First-principles data

formula, space group, case, theory, remark, result
amorphous In-Ga-Zn oxide (In:Ga:Zn = 5:1:3), -, "O atom (bonded to 1 Ga and 3 Zn; 2.88 Å from the defect) at an O vacancy (charge +2; the missing O was bonded to 2 In and 2 Zn; nearest metals In at 2.1 Å, Zn at 2.4 Å, In at 2.6 Å, Zn at 2.8 Å and Zn at 2.8 Å)", r²SCAN, "not checked against measurements; a learned potential made the glass; includes a lasting rearrangement of the glass; without the cell's charged background, about 0.2 eV higher per unit of positive charge; with the core hole its sign may differ", "initial-state chemical shift of the O 1s binding energy from its mean in the defect-free film -0.24 eV; ΔE_B(O 1s, initial state) with respect to the same site in the defect-free cell -0.25 eV"
aqueous cleavage of the Si-O bond of Si(CH3)2-O in the ring Si(CH3)2O(SiH2O) (a cluster model of a low-k organosilicate) by HF with H3O⁺, -, "associative mechanism, 3 additional explicit waters, preformed etchant complex at 1 mol/L", ωB97M-V/C-PCM//B3LYP-D4, this method missed its lab check; the change with temperature is unreliable, per-bond log10 TST rate (rate in s⁻¹) for 1 M preassociated etchant at T = 80 °C 3.0
amorphous indium gallium zinc oxide with an atomic ratio of In:Ga:Zn = 1:4:1, -, "O atom (bonded to 2 In and 2 Ga; to 1 In and 2 Ga without the defect; 3.20 Å from the defect) at interstitial H (charge +1; as a hydroxyl; nearest metals Zn at 2.4 Å, In at 2.7 Å, In at 2.8 Å, Zn at 2.9 Å and Ga at 3.2 Å)", LAK on r²SCAN geometries, such values missed their lab check; a learned potential made the glass, C_Q(¹⁷O) 2.34 MHz
"tungsten-doped cubic SrTiO3 (space group Pm-3m), 12.5% Ti-site substitution, 2.1×10²¹ cm⁻³", -, "neutral dopants in a periodic supercell, undoped r2SCAN lattice parameters, without SOC", r²SCAN, not checked against measurements, "doped-to-undoped band velocity ratio at the Fermi surface, corrected for supercell band folding 1.03; spectral weight of the unfolded band at the Fermi surface 94 %; W-projected weight of the band at E_F 21 %; projection of the pristine host band onto the atom the dopant replaces, at the Fermi surface 12 %"
displacement of 2 H2O from [Cd(H2O)7]²⁺ by Br⁻ to yield [CdBr(H2O)5]⁺ in water, -, -, ωB97M-V/SMD//B3LYP-D4 with 12 explicit outer waters, this method missed its lab check; the method's mean absolute error on like measurements is 2.5 log units, "log K for binding at 25 °C 2.5; standard free energy of reaction (ΔG°_r, 25 °C) -14.2 kJ/mol"
"loss of one Cl atom from adsorbed AlClF2 to the Al/Ru-terminated RuAl(110) surface, leaving AlF2* and Cl*", -, -, rev-vdW-DF2, this method puts whole depositions too far uphill, reaction energy at infinite separation of the adsorbed species -0.02 eV
amorphous Ga-Zn-O with Ga:Zn = 1:2, -, "O atom (neighbours Ga at 1.96 Å (which has 4 O), Zn at 2.02 Å (4 O), Ga at 2.07 Å (4 O), Zn at 2.10 Å (4 O); 2.48 Å from the defect) at an O vacancy (charge +2; the missing O was bonded to 1 Ga and 3 Zn; nearest metals Ga at 2.1 Å, Zn at 2.3 Å, Zn at 2.4 Å, Zn at 2.5 Å and Zn at 3.2 Å)", HSE06 on r²SCAN geometries, such values missed their lab check; a learned potential made the glass, C_Q(¹⁷O) -3.80 MHz; quadrupole asymmetry parameter η 0.20
substitutional H on an O site in amorphous indium niobium oxide (In/Nb = 5/1), -, "mean across sites, E_F at CBM, reservoirs ½O2 and ½H2", HSE, "a learned potential made the glass; not checked against measurements; single trapped electrons weren't searched, and may be lower in hybrids; some of its traps are shallow in r2SCAN, and may ionise in a larger cell", formation energy in charge state -1 4.41 eV
HfZrO4 (hafnium zirconate), "Pc, monoclinic", "lanthanum-tungsten pair (La_Zr–W_Hf), polar orthorhombic phase, Hf and Zr in alternate (001) planes, charge -2, spin 3/2, about C1 symmetry, nucleus: W with 6 O at 2.05 to 2.21 Å, part of the defect and with the most spin", PBEsol on HSE06 geometries, "transition-metal guests' couplings missed their lab check; much of the isotropic part may be the PAW potential's error; the PAW potential made test molecules' isotropic parts too large; the orbital term is left out, and may be large; the isotropic part lacks core polarization", ¹⁸³W Fermi contact coupling a_iso -52.4 MHz
Ni(NO)* dissociation to Ni* + NO* over Al-terminated NiAl(100), -, -, r²SCAN+rVV10//rev-vdW-DF2, this method puts whole depositions too far uphill, reaction energy at infinite separation of the adsorbed species -1.27 eV
an N vacancy near the interface of Al2SiO5 on GaN(0001), -, "6.1 Å into the GaN from interface 2, the N face, (000-1), of GaN against Al2SiO5, at a site bonded to 4 Ga", HSE, one site in one model; not converged with the cell's size; an unsure charge correction; this method missed its lab check, effective U for charge state +2 -0.29 eV
amorphous GeSe, -, "reaction Ge-Ge + H2O → Ge-OH + H-Ge of one molecule with one Ge-Ge bond, at one 2.65 Å bond picked for a low transition state, with the attacked Ge bonded to 2 Se and 2 Ge, and the leaving Ge to 2 Se and 2 Ge at angles of 99°, 108° and 140° to the bond", r²SCAN+rVV10, "barely checked against measurements; a learned potential made the glass; probably about 0.2 eV too low, to judge by coupled cluster on molecules; the highest of 2 saddles", transition-state energy relative to the gas-phase molecule and pristine glass 0.86 eV; barrier height from the molecule's lowest-energy configuration adjacent to the bond 0.82 eV
monoclinic zirconium(IV) oxide, "P21/c, monoclinic", "gallium-nitrogen pair (Ga_Zr–N_O), charge -1, spin 1/2, on the O site with 3 Zr at a mean 2.09 Å, about C1 symmetry, nucleus: Zr with 6 O at 2.04 to 2.27 Å and 1 N at 2.20 Å, 2.2 Å from the atom with the most spin", HSE, this charge is never the stable one, ⁹¹Zr quadrupole coupling constant C_Q -21.5 MHz; η 0.67; spin density integrated over the atom's Voronoi cell -0.001 electrons; s-orbital spin population in the atom's PAW sphere -0.003 electrons; integrated d spin density inside the atomic PAW sphere -0.004 electrons; f-electron spin density integrated over the atomic PAW sphere 0.001 electrons
clean monoclinic HfO2(001) slab, -, "surface Hf atom (bonded to 6 O, and to O of the adsorbate; 1.1 Å below the adsorbate-free surface's top heavy atom) beside intact adsorbed hexafluoroacetylacetone (enol), at a coverage of 0.95/nm²", HSE06 ΔSCF on r²SCAN+rVV10 geometries, "its lab check passed, but had no case like this; the surface is metastable, as it has a lower form; its calibration, in a metal, may not carry over; at best metastable, as a reacted form is lower; a bond of the surface opens; less sure for a transition metal in a compound", "Hf 4f7/2 core-level binding energy (CLBE, from the surface's pre-adsorption vacuum level, aligned to one measured peak) 22.26 eV"
the reaction Hf(NH2)Cp2Cl* → Hf(HCl)Cp2(NH)* on Hf/N-terminated HfN(100), -, -, harmonic transition-state theory on optB88-vdW//rev-vdW-DF2, "the same calculation in rev-vdW-DF2 missed its lab check on barriers; the barrier may be far too high, as the path may not begin at the reactant's lowest pose; the path's real top is probably higher; probably too high; only an estimate, as no saddle converged; a reactant or product has no intact minimum", decadic logarithm of the forward rate coefficient in s⁻¹ at 200 °C -27.0; decadic logarithm of the forward rate coefficient in s⁻¹ at 300 °C -19.6; decadic logarithm of the forward rate coefficient in s⁻¹ at 400 °C -14.3
the third transition state in the aqueous cleavage of the B-O bond of B(OH)2-OSi(OH)3 (a cluster model of borosilicate glass) by acid hydrolysis with H3O⁺, -, "2 further explicit waters, etchant at 1 mol/L, associative path; at this point: B-O breaks and H transfer", ωB97M-V/SMD//B3LYP-D4, -, Wiberg bond order (WBO) of the boron–oxygen bond to the leaving group 0.45; net atomic charge of the boron centre from intrinsic atomic orbitals 0.93 e; q_IAO(leaving O) -0.79 e